We ran hybrid DFT (HSE06) on ordered Al2Sn0.5Ge0.5Te (#82) (-2.4% uniaxial strain along [110]) (remark: doubtful) and found that its direction-averaged hole mass mh (harmonic mean) is 0.220 mₑ.
When C5N4 (#161) (+4.5% shear strain between [1-100] and [11-20]) is calculated with HSE06+D3 (remark: doubtful), the direction-averaged hole mass mh (harmonic mean) is 3.062 mₑ.
When Ag2GeS3 (#9) (+1.5% biaxial strain in the (001) plane) is calculated with DFT (PBEsol) (remark: doubtful: the gap is so narrow that the bands may be inverted), the direction-averaged hole mass mh (harmonic mean) is 0.201 mₑ.
When H2CdF4 (#12) (at 7.5 GPa) is calculated with DFT (r2SCAN), the direction-averaged hole mass mh (harmonic mean) is 2.816 mₑ.
We ran mTASK on Al7Sb5As2 (#160) and found that its direction-averaged hole mass mh (harmonic mean) is 0.306 mₑ.
We ran rev-vdW-DF2 on O (C2/m) (at 6 GPa) (remark: doubtful) and found that its direction-averaged hole mass mh (harmonic mean) is 1.066 mₑ.
When Al7As4Sb3 (#146) is calculated with rVV10, the direction-averaged hole mass mh (harmonic mean) is 0.183 mₑ.
When CdI2-type NiO2 (-0.8% uniaxial strain along [1-100]) is calculated with optB88-vdW (remark: doubtful: it relaxed to a cell whose proportions differ from the given one's by over 8%), the direction-averaged hole mass mh (harmonic mean) is 3.350 mₑ, the E_strain is 0.553 meV per atom and the uniaxial stress (tension positive) is -2.432 GPa.
We ran DFT (PBEsol) on AlB6Sb7 (#146) and found that its direction-averaged hole mass mh (harmonic mean) is 0.198 mₑ.
We ran GLLB-SC on α-quartz GeO2 (P3121) (+1.5% uniaxial strain along [1-100], other dimensions held) (remark: doubtful) and found that its direction-averaged hole mass mh (harmonic mean) is 4.518 mₑ.
When pyrite-type PtN2 (+1.5% uniaxial strain along [001], other dimensions held) is calculated with DFT (r2SCAN) (remark: doubtful), the direction-averaged hole mass mh (harmonic mean) is 0.248 mₑ.
When Zn3Cd2MgS6 (#156) (P3m1 order with 21% unlike pairs) is calculated with DFT (PBEsol), the direction-averaged hole mass mh (harmonic mean) is 0.569 mₑ and the total energy minus that of the P3m1 configuration in which 14% of pairs are unlike is 0.735 meV per atom.
We ran rSCAN on Mg2CdZnO4 (P3m1) and found that its direction-averaged hole mass mh (harmonic mean) is 1.093 mₑ.
When Ag2Mg2Sr3P4 (#164) is calculated with BLYP, the direction-averaged hole mass mh (harmonic mean) is 0.147 mₑ.
We ran DFT-LDA on ordered Si0.5Ge2.5N4 (#6) (remark: doubtful) and found that its direction-averaged hole mass mh (harmonic mean) is 6.095 mₑ.
We ran GLLB-SC on PbSiCl6 (Fm-3m) (remark: doubtful) and found that its direction-averaged hole mass mh (harmonic mean) is 1.991 mₑ.